Simulation summary

crystal	symmetry	system	functional	remark	result
monoclinic Ca<sub>5</sub>CdO<sub>6</sub>	C2/m, No. 12	temperature: 300	Boltzmann equation in r2SCAN	-	mean lattice thermal conductivity at 300 K by the Boltzmann equation in r2SCAN 8.29 W/(m K); lattice thermal conductivity in r2SCAN at 300 K in the worst direction 7.40 W/(m K); ratio of the best direction's lattice thermal conductivity to the worst's at 300 K by the Boltzmann equation in r2SCAN 1.31; mean width of the phonons, as a share of their frequency, at 300 K by the Boltzmann equation in r2SCAN 1.87 %
tetragonal Zn<sub>2</sub>GeSiAs<sub>4</sub>	I-4, No. 82	-	G0W0 with spin-orbit coupling	-	theoretical band gap 1.4 eV
tetragonal Sc<sub>3</sub>Mg<sub>2</sub>Pd<sub>3</sub>	P4mm, No. 99	spin-orbit: if heavy	isotropic Eliashberg theory in r2SCAN	-	superconducting temperature by isotropic Eliashberg theory 0.0 K
cubic Cd<sub>3</sub>BeTe<sub>4</sub>	P-43m, No. 215	-	a thermal average over PBEsol's bands (fitted to HSE06's, with spin-orbit coupling)	-	holes' conductivity mass on HSE06's bands 0.708 mₑ
Ge2SeS2	Cc	-	DFT-HSE06	-	theoretical band gap 2.2 eV
MnCoGa	P3m1	(11-20) surface	DFT-r2SCAN	-	work function 4.6 eV
ZrSi2-type LuGe<sub>2</sub>	-	-	DFT-r2SCAN	-	volume 20 Å³ per atom
Co5Al4Ge	P4/mmm	-	DFT-r2SCAN	the magnetic order is undecided	net magnetic moment 0.0 μB per atom
In3GaP4	P-43m	-	DFT-r2SCAN	-	volume 24 Å³ per atom
SrTi2O5	Cmcm	(001) surface	DFT-r2SCAN	-	surface energy 0.7 J/m²
monoclinic ZnSbO<sub>2</sub>Cl	P2<sub>1</sub>/c, No. 14	spin polarization neglected	r2SCAN+rVV10	-	density 4.31 g/cm³; cohesive energy 3.73 eV/atom
monoclinic KBaGdMo<sub>3</sub>O<sub>12</sub>	C2, No. 5	-	r2SCAN+U	-	density 4.96 g/cm³; energy above competing phases -3 meV/atom